Calculated properties

Crystal	System	Theory	Remark	Result
clean W(110)	reaction AlCl3 → AlCl2* + Cl* at a full inhibitor layer of aniline (bound by aniline → C6H6N* + ½ H2; 2.7 per nm²), less one molecule per cell,, surface cell area 1.48 nm²	r²SCAN+rVV10	-	Bader net atomic charge of the reacting W at the saddle point 0.16 e; Bader net atomic charge of the reacting Al at the saddle point 1.86 e; Bader net atomic charge of the reacting Cl at the saddle point -0.70 e
a-WO<sub>3</sub> surface (4.1 OH nm⁻²) representing the native oxide of tungsten	reaction MoCl5 → MoCl4* + Cl* at a full inhibitor layer of acetic acid (bound by AcOH + OH* → C2H3O2* + H2O; 3.4 per nm²), surface cell area 1.46 nm²	r²SCAN+rVV10	one patch of a glass that a learned potential made	Bader net atomic charge of the reacting W at the saddle point 3.02 e; Bader net atomic charge of the reacting O at the saddle point -1.02 e; Bader net atomic charge of the reacting Mo at the saddle point 2.20 e; Bader net atomic charge of the reacting Cl at the saddle point -0.55 e